Simulation summary

According to ωB97M-V/C-PCM//B3LYP-D4, water attack on GeH(SiH3)2–H (molecular model of SiGe) with Ge–H bond scission in the aqueous phase (in neat water with 3 additional explicit waters, direct route without adduct formation) (remark: this method missed its lab check) has a Gibbs free energy of the reactant complex relative to the separated reactants at 25 °C of 27.6 kJ/mol, a transition-state Gibbs energy with respect to the separated reactants at 25 °C (Ge-O bond forming, Ge-H bond breaking, 4 hydrogen transfers) of 200.5 kJ/mol and a Gibbs free energy of the product complex relative to the separated reactants at 25 °C of 32.9 kJ/mol.

At the LC-ωPBE-D3(BJ)/SMD//B3LYP-D4 level, the two-HF pathway for Zr–O cleavage in the Zr(OH)3-OZr(OH)3 model of ZrO2 in aqueous solution (pathway with the new ligand coordinating to the metal first, 3 additional explicit waters, preformed etchant complex at 1 mol/L) (remark: this method missed its lab check; includes the metal's uptake of water; the metal may hold too few waters; forms with a further bridge, which can be much lower, were left out) shows a Gibbs free energy of the reactant complex relative to the separated reactants at 25 °C of -73.5 kJ/mol, a G(TS1) − G(separated reactants) for Zr–F bond formation with H transfer at 25 °C of -60.7 kJ/mol, a Gibbs free energy at 25 °C of intermediate Int1 (after the metal binds a new ligand other than water, before bond cleavage) referenced to the infinitely separated reactants of -136.8 kJ/mol, a G(TS2) − G(separated reactants) at 25 °C (TS2: Zr–F formation + 2 H transfers) of -99.1 kJ/mol, a G_rel of intermediate 2 after coordination of a new non-water ligand to the metal and before bond cleavage (25 °C, reference: separated reactants) of -179.9 kJ/mol and a Gibbs free energy of TS3 (2 H transfers) relative to the separated reactants at 25 °C of -128.3 kJ/mol.

At the ωB97M-V/SMD//B3LYP-D4 level, the aqueous reaction Si(OH)3-NHSi(OH)3 + HF + H3O⁺ (Si–N cleavage, silicon nitride cluster model) (extra explicit H2O: 3, etchant: 1 mol/L, preassociated, mechanism: associative) (remark: this method missed its lab check) shows a Gibbs free energy of the reactant complex relative to the separated reactants at 25 °C of 18.6 kJ/mol, a ΔG(separated reactants → intermediate adduct) at 25 °C of -30.0 kJ/mol, a ΔG‡(TS2) with respect to the separated reactants for Si–N bond scission at 25 °C of -6.3 kJ/mol and a Gibbs free energy of the product complex relative to the separated reactants at 25 °C of -75.3 kJ/mol.

According to PBE0-D3(BJ)/SMD//B3LYP-D4, the aqueous cleavage of the Ga-N bond of [Ga(OH)3-NH2]⁻ (a cluster model of GaN in an alkali) by F⁻ (3 extra explicit H2O, [etchant] = 1 M, incoming ligand coordinates to the metal first) (remark: this method missed its lab check; continuum solvation is poor at so high a charge; includes the metal's uptake of water; the metal may hold too few waters) has a Gibbs free energy of the reactant complex relative to the separated reactants at 25 °C of 10.7 kJ/mol, a relative Gibbs energy of TS1 (Ga-F formation, 25 °C, separated reactants taken as zero) of 43.6 kJ/mol, a G_rel of the intermediate after coordination of a new non-water ligand to the metal and before bond cleavage (25 °C, reference: separated reactants) of 27.6 kJ/mol, a ΔG‡(TS2) with respect to the separated reactants for Ga–N bond scission at 25 °C of 37.6 kJ/mol and a Gibbs free energy of the product complex relative to the separated reactants at 25 °C of 18.3 kJ/mol.

According to PBE0-D3(BJ)/SMD//B3LYP-D4, the aqueous cleavage of the Si-O bond of Si(C3H7)(OH)2-OSiH3 (a cluster model of a low-k film or a silane's monolayer) by OH⁻ (3 additional explicit water molecules, 1 M etchant, associative mechanism) (remark: this method missed its lab check) has a Gibbs free energy of the reactant complex relative to the separated reactants at 25 °C of -11.6 kJ/mol, a relative Gibbs energy of TS1 (Si-O formation, 25 °C, separated reactants taken as zero) of 55.3 kJ/mol, a ΔG(separated reactants → intermediate adduct) at 25 °C of 40.2 kJ/mol, a ΔG‡(TS2) with respect to the separated reactants for Si–O bond scission at 25 °C of 45.6 kJ/mol and a Gibbs free energy of the product complex relative to the separated reactants at 25 °C of -11.7 kJ/mol.

At the ωB97M-V/SMD//B3LYP-D4 level, Si–N bond cleavage by aqueous HF2⁻ in the silicon nitride cluster model Si(OH)3-N(SiH3)2 (3 additional explicit water molecules, 1 M etchant, associative mechanism) (remark: this method missed its lab check) shows a Gibbs free energy of the reactant complex relative to the separated reactants at 25 °C of 9.3 kJ/mol, a relative Gibbs energy of TS1 (Si-F formation, 25 °C, separated reactants taken as zero) of 49.0 kJ/mol, a Gibbs free energy of the first intermediate (adduct) relative to the separated reactants at 25 °C of 26.2 kJ/mol, a Gibbs energy ΔG of transition state 2 (transfer of hydrogen) relative to the infinitely separated reactants at 25 °C of 66.1 kJ/mol, a Gibbs free energy change from the separated reactants to the second intermediate, an adduct, at 25 °C of 18.4 kJ/mol and a free energy of the third transition state (Si-N bond breaking) with respect to the isolated reactants at 25 °C of 20.0 kJ/mol.

According to r²SCAN-D4/SMD//B3LYP-D4, the aqueous cleavage of the Si-O bond of Si(OCH3)2(CH2OC(O)(C(CH3)(=CH2)))-OCH3 by acid hydrolysis with H3O⁺ (3 additional explicit water molecules, 1 M etchant, associative mechanism) (remark: this method missed its lab check; probably too high, as the hydronium must stay beside the bond) has a Gibbs free energy of the reactant complex relative to the separated reactants at 25 °C of 7.1 kJ/mol, a G(TS1) − G(separated reactants) for Si–O bond formation with H transfer at 25 °C of 63.1 kJ/mol, a Gibbs free energy of the first intermediate (adduct) relative to the separated reactants at 25 °C of 53.6 kJ/mol, a Gibbs free energy change from the separated reactants to the second intermediate, an adduct, at 25 °C of 52.0 kJ/mol, a Gibbs energy of the Si–O cleavage/H-transfer transition state TS2 at 25 °C relative to the reactants at infinite separation of 60.2 kJ/mol and a Gibbs free energy of the product complex relative to the separated reactants at 25 °C of 4.2 kJ/mol.

According to ωB97M-V/C-PCM//B3LYP-D4, the aqueous oxidation of the Si-H bond of Si(SiH3)(NH2)(OH)-H (a cluster model of silicon with nitrogen) by peracetic acid (stepwise oxidation mechanism, 3 additional explicit waters, etchant concentration 1 mol/L) (remark: this method missed its lab check) has a Gibbs free energy of the reactant complex relative to the separated reactants at 25 °C of 36.0 kJ/mol, a relative Gibbs energy of TS1 (Si-O formation, 25 °C, separated reactants taken as zero) of 40.1 kJ/mol, a ΔG(separated reactants → intermediate adduct) at 25 °C of -8.1 kJ/mol, a Gibbs energy at 25 °C of the 2nd TS (forming bond H–O, breaking bonds Si–H and O–O) minus that of the separated reactants of 51.4 kJ/mol and a Gibbs free energy of the product complex relative to the separated reactants at 25 °C of -453.9 kJ/mol.

At the ωB97M-V/C-PCM//B3LYP-D4 level, the aqueous cleavage of the B-O bond of [B(OH)2(OOH)-OH]⁻ by H2O2 (keeping its O-O bond) (3 more waters included explicitly, 1 mol dm⁻³ etchant, proceeds dissociatively) (remark: this method missed its lab check) shows a Gibbs free energy of the reactant complex relative to the separated reactants at 25 °C of -7.1 kJ/mol, a Gibbs energy of the first transition state relative to the separated reactants (B-O breaks and H transfer, 25 °C) of 47.8 kJ/mol, a ΔG(intermediate) vs. separated reactants (bond broken, site left vacant, 25 °C) of 14.4 kJ/mol, a free energy of the second transition state (formation of the B–O bond) relative to the isolated reactants at 25 °C of 38.4 kJ/mol and a Gibbs free energy of the product complex relative to the separated reactants at 25 °C of -10.6 kJ/mol.

At the LC-ωPBE-D3(BJ)/SMD//B3LYP-D4 level, aqueous-phase scission of the germanium–oxygen bond in GeF3-OGe(OH)3 (a molecular model for GeO2) by HCl (extra explicit H2O: 3, etchant: 1 mol/L, preassociated, mechanism: associative) (remark: this method missed its lab check) shows a Gibbs free energy of the reactant complex relative to the separated reactants at 25 °C of 9.4 kJ/mol, a Gibbs free energy of the first intermediate (adduct) relative to the separated reactants at 25 °C of -7.6 kJ/mol, a free energy of the second transition state (formation of the Ge–Cl bond) relative to the isolated reactants at 25 °C of 2.8 kJ/mol, a Gibbs free energy change from the separated reactants to the second intermediate, an adduct, at 25 °C of -31.0 kJ/mol, a Gibbs free energy change for forming the third intermediate (adduct) from the isolated reactants at 25 °C of -36.3 kJ/mol and a Gibbs free energy of the fourth transition state (H transfer) relative to the separated reactants at 25 °C of -22.6 kJ/mol.

According to LC-ωPBE-D3(BJ)/SMD//B3LYP-D4, the aqueous cleavage of the Si-O bond of Si(OH)2-O in the ring Si(OH)2O(SiH2O)3 (a cluster model of SiO2) by OH⁻ (3 additional explicit water molecules, 1 M etchant, associative mechanism) (remark: this method missed its lab check) has a Gibbs free energy of the reactant complex relative to the separated reactants at 25 °C of -20.0 kJ/mol, a G(TS1) − G(separated reactants) for Si–O bond formation with H transfer at 25 °C of 49.5 kJ/mol, a ΔG(separated reactants → intermediate adduct) at 25 °C of 11.5 kJ/mol, a ΔG‡(TS2) with respect to the separated reactants for Si–O bond scission at 25 °C of 33.8 kJ/mol and a Gibbs free energy of the product complex relative to the separated reactants at 25 °C of -9.1 kJ/mol.

According to LC-ωPBE-D3(BJ)/SMD//B3LYP-D4, Si–N bond scission by NH4⁺/HF2⁻ in water for the Si(NHSiH3)3-NH2 cluster model of silicon nitride (extra explicit H2O: 3, etchant: 1 mol/L, preassociated, mechanism: associative) (remark: this method missed its lab check) has a Gibbs free energy of the reactant complex relative to the separated reactants at 25 °C of -6.4 kJ/mol, a relative Gibbs energy of TS1 (Si-F formation, 25 °C, separated reactants taken as zero) of 34.3 kJ/mol, a ΔG(separated reactants → intermediate adduct) at 25 °C of -27.9 kJ/mol, a ΔG‡(TS2) with respect to the separated reactants for Si–N bond scission at 25 °C of -2.9 kJ/mol and a Gibbs free energy of the product complex relative to the separated reactants at 25 °C of -34.4 kJ/mol.

At the r²SCAN-D4/SMD//B3LYP-D4 level, the Ge-O bond-breaking step for Ge (cluster model Ge(GeH3)3-OH) reacting with HCl in water (direct mechanism with no adduct intermediate, 3 additional explicit waters, preformed etchant complex at 1 mol/L) (remark: this method missed its lab check) shows a Gibbs free energy of the reactant complex relative to the separated reactants at 25 °C of 9.3 kJ/mol, a free energy of activation for Ge–Cl bond formation with Ge–O bond cleavage and 2 hydrogen transfers at 25 °C, measured from the isolated reactants of 28.0 kJ/mol and a Gibbs free energy of the product complex relative to the separated reactants at 25 °C of -3.2 kJ/mol.

At the r²SCAN-D4/SMD//B3LYP-D4 level, the Si–O bond-breaking reaction of the SiO2 model cluster SiF3-OSi(OH)3 with HO2⁻ (O–O bond retained) in water (3 additional explicit water molecules, 1 M etchant, associative mechanism) (remark: this method missed its lab check) shows a Gibbs free energy of the reactant complex relative to the separated reactants at 25 °C of -23.7 kJ/mol, a relative Gibbs energy of TS1 (Si-O formation, 25 °C, separated reactants taken as zero) of -19.1 kJ/mol, a Gibbs free energy of the first intermediate (adduct) relative to the separated reactants at 25 °C of -27.1 kJ/mol, a Gibbs free energy change from the separated reactants to the second intermediate, an adduct, at 25 °C of -69.2 kJ/mol, a ΔG‡ for Si-O bond formation via TS3 measured from the separated reactants at 25 °C of -43.4 kJ/mol and a Gibbs free energy change for forming the third intermediate (adduct) from the isolated reactants at 25 °C of -53.4 kJ/mol.

At the ωB97M-V/C-PCM//B3LYP-D4 level, aqueous-phase scission of the gallium–phosphorus bond in GaCl2(H2O)-PH2 (a molecular model for GaP) by H3PO4 (3 extra explicit H2O, [etchant] = 1 M, incoming ligand coordinates to the metal first) (remark: this method missed its lab check; includes the metal's uptake of water; the metal may hold too few waters) shows a Gibbs free energy of the reactant complex relative to the separated reactants at 25 °C of 0.2 kJ/mol, a relative Gibbs energy of TS1 (Ga-O formation, 25 °C, separated reactants taken as zero) of 35.3 kJ/mol, a Gibbs free energy at 25 °C of intermediate Int1 (after the metal binds a new ligand other than water, before bond cleavage) referenced to the infinitely separated reactants of -25.0 kJ/mol, a relative Gibbs energy of TS2 (2 H transfers, 25 °C, separated reactants = 0) of 29.1 kJ/mol, a G_rel of intermediate 2 after coordination of a new non-water ligand to the metal and before bond cleavage (25 °C, reference: separated reactants) of -10.2 kJ/mol and a free energy of the third transition state (Ga-P bond breaking) with respect to the isolated reactants at 25 °C of -4.5 kJ/mol.

At the LC-ωPBE-D3(BJ)/SMD//B3LYP-D4 level, the breaking of the Ga-O bond in a cluster model of Ga2O3, Ga(OH)F(H2O)-OGa(OH)2(H2O), on reaction with F⁻ in the aqueous phase (3 extra explicit H2O, [etchant] = 1 M, incoming ligand coordinates to the metal first) (remark: this method missed its lab check; includes the metal's uptake of water; the metal may hold too few waters; forms with a further bridge, which can be much lower, were left out) shows a Gibbs free energy of the reactant complex relative to the separated reactants at 25 °C of 1.1 kJ/mol, a G(TS1) − G(separated reactants) for Ga–F bond formation with H transfer at 25 °C of 9.3 kJ/mol, a G_rel of the intermediate after coordination of a new non-water ligand to the metal and before bond cleavage (25 °C, reference: separated reactants) of -9.1 kJ/mol, a ΔG‡(TS2) with respect to the separated reactants for Ga–O bond scission at 25 °C of 15.7 kJ/mol and a Gibbs free energy of the product complex relative to the separated reactants at 25 °C of 0.0 kJ/mol.

According to r²SCAN-D4/SMD//B3LYP-D4, the aqueous cleavage of the Si-N bond of Si(NH2)3-NH2 (a cluster model of silicon nitride) by NH2OH (by its O) (3 further explicit waters, etchant at 1 mol/L, associative path) (remark: this method missed its lab check) has a Gibbs free energy of the reactant complex relative to the separated reactants at 25 °C of 6.4 kJ/mol, a relative Gibbs energy of TS1 (Si-O formation, 25 °C, separated reactants taken as zero) of 51.7 kJ/mol, a ΔG(separated reactants → intermediate adduct) at 25 °C of -8.2 kJ/mol, a ΔG‡(TS2) with respect to the separated reactants for Si–N bond scission at 25 °C of 0.3 kJ/mol and a Gibbs free energy of the product complex relative to the separated reactants at 25 °C of -51.0 kJ/mol.

At the r²SCAN-D4/SMD//B3LYP-D4 level, the aqueous cleavage of the Si-O bond of Si(OSi(OH)3)2(OH)-OSi(OH)3 (a cluster model of SiO2) by acid hydrolysis with H3O⁺ (3 additional explicit water molecules, 1 M etchant, associative mechanism) (remark: this method missed its lab check; probably too high, as the hydronium must stay beside the bond) shows a Gibbs free energy of the reactant complex relative to the separated reactants at 25 °C of 19.9 kJ/mol, a relative Gibbs energy of TS1 (Si-O formation, 25 °C, separated reactants taken as zero) of 91.4 kJ/mol, a Gibbs free energy of the first intermediate (adduct) relative to the separated reactants at 25 °C of 88.1 kJ/mol, a Gibbs free energy change from the separated reactants to the second intermediate, an adduct, at 25 °C of 88.5 kJ/mol, a Gibbs free energy change from the isolated reactants to the third transition state (coupled Si-O cleavage and H transfer) at 25 °C of 89.3 kJ/mol and a Gibbs free energy of the product complex relative to the separated reactants at 25 °C of 41.7 kJ/mol.

According to ωB97M-V/C-PCM//B3LYP-D4, the aqueous cleavage of the Si-O bond of Si(CH3)-O at a corner of the cage Si4O6, whose other corners bear H (a cluster model of a low-k organosilicate) by HF with H3O⁺ (3 further explicit waters, etchant at 1 mol/L, its parts already together, associative path) (remark: this method missed its lab check) has a Gibbs free energy of the reactant complex relative to the separated reactants at 25 °C of 38.4 kJ/mol, a ΔG(separated reactants → intermediate adduct) at 25 °C of 84.5 kJ/mol, a Gibbs free energy of TS2 (Si–O bond cleavage with 2 H transfers) relative to the separated reactants at 25 °C of 92.8 kJ/mol and a Gibbs free energy of the product complex relative to the separated reactants at 25 °C of -50.5 kJ/mol.

At the LC-ωPBE-D3(BJ)/SMD//B3LYP-D4 level, hydrolysis of the Si–N bond in the silicon nitride cluster model Si(NH2)2(OH)-N(SiH3)2 by water in aqueous solution (extra explicit H2O: 3, medium: pure water, mechanism: associative) (remark: this method missed its lab check) shows a Gibbs free energy of the reactant complex relative to the separated reactants at 25 °C of 13.6 kJ/mol, a G(TS1) − ΣG(isolated reactants) at 25 °C (Si–O bond formation and 2 H transfers) of 55.9 kJ/mol, a ΔG(separated reactants → intermediate adduct) at 25 °C of 4.5 kJ/mol, a Gibbs free energy of TS2 (Si–N bond cleavage with 2 H transfers) relative to the separated reactants at 25 °C of 54.2 kJ/mol and a Gibbs free energy of the product complex relative to the separated reactants at 25 °C of -42.0 kJ/mol.

At the ωB97M-V/C-PCM//B3LYP-D4 level, the aqueous GeH(GeH3)2–H + H2O reaction (Ge–H cleavage, germanium cluster model) (1 further explicit water, in pure water, direct path with no adduct) (remark: this method missed its lab check) shows a Gibbs free energy of the reactant complex relative to the separated reactants at 25 °C of 30.8 kJ/mol, a free energy change at 25 °C from the separate reactants to the transition state for Ge-O bond making, Ge-H bond breaking and H transfer of 214.6 kJ/mol and a Gibbs free energy of the product complex relative to the separated reactants at 25 °C of 31.9 kJ/mol.

According to PBE0-D3(BJ)/SMD//B3LYP-D4, H2PO4⁻-induced splitting of SiF3-OSi(OH)3 (SiO2 model cluster) at its Si–O bond under aqueous conditions (3 additional explicit water molecules, 1 M etchant, associative mechanism) (remark: this method missed its lab check) has a Gibbs free energy of the reactant complex relative to the separated reactants at 25 °C of -10.5 kJ/mol, a Gibbs free energy of the first intermediate (adduct) relative to the separated reactants at 25 °C of -28.6 kJ/mol, a free energy of the second transition state (formation of the Si–O bond) relative to the isolated reactants at 25 °C of -0.6 kJ/mol, a Gibbs free energy change from the separated reactants to the second intermediate, an adduct, at 25 °C of -10.3 kJ/mol, a Gibbs free energy change for forming the third intermediate (adduct) from the isolated reactants at 25 °C of -5.0 kJ/mol and a Gibbs free energy of the fourth transition state (H transfer) relative to the separated reactants at 25 °C of 7.8 kJ/mol.

According to r²SCAN-D4/SMD//B3LYP-D4, the aqueous-phase reaction GeH(SiH3)2-GeH3 + OH⁻ (Ge–Ge cleavage, SiGe cluster model) (1 M etchant, +3 explicit H2O, direct reaction, no adduct formed) (remark: this method missed its lab check) has a Gibbs free energy of the reactant complex relative to the separated reactants at 25 °C of 33.8 kJ/mol, a G_rel of TS1 (Ge-O formation, Ge-Ge scission, H transfer, T = 25 °C, isolated reactants as zero) of 87.0 kJ/mol, an intermediate free energy referenced to the free reactants (bond broken, entering group bonded to the centre, 25 °C) of 87.1 kJ/mol, a Gibbs energy ΔG of transition state 2 (transfer of hydrogen) relative to the infinitely separated reactants at 25 °C of 101.5 kJ/mol and a Gibbs free energy of the product complex relative to the separated reactants at 25 °C of 47.6 kJ/mol.

At the ωB97M-V/C-PCM//B3LYP-D4 level, the aqueous oxidation of the Si-Sb bond of SiH2(OH)-SbH2 (a cluster model of antimony-doped silicon) by peracetic acid (stepwise oxidation mechanism, 3 additional explicit waters, etchant concentration 1 mol/L) (remark: this method missed its lab check) shows a Gibbs free energy of the reactant complex relative to the separated reactants at 25 °C of 27.1 kJ/mol, a Gibbs energy of the first transition state relative to the separated reactants (Sb-O forms and O-O breaks, 25 °C) of 91.3 kJ/mol, a Gibbs energy of the first intermediate relative to the separated reactants (with the bond whole after the oxidant has split, 25 °C) of -201.7 kJ/mol, a Gibbs energy of the second intermediate relative to the separated reactants (with the bond whole after the oxidant has split, 25 °C) of -196.3 kJ/mol, a Gibbs energy of the third transition state relative to the separated reactants (Si-O forms and Si-Sb breaks, 25 °C) of -134.4 kJ/mol and a Gibbs free energy of the product complex relative to the separated reactants at 25 °C of -398.0 kJ/mol.